DFT (r2SCAN) gives the lanthanum iron cobalt phosphide LaFe₃CoP₁₂ (space group R3̄, No. 148) an atomic volume of 13.9 Å³/atom. r2SCAN, of the electrons alone, at long wavelengths gives GaSbO₃ (space group R3m, No. 160) an optical birefringence of 0.098 and a refractive index of 2.160. hybrid DFT (HSE06) predicts that tetragonal LaOCl has a calculated electronic band gap of 5.70 eV. hybrid DFT (HSE06) gives LaYO₂Te (space group P4/nmm, No. 129) a calculated minimum direct band gap of 2.88 eV.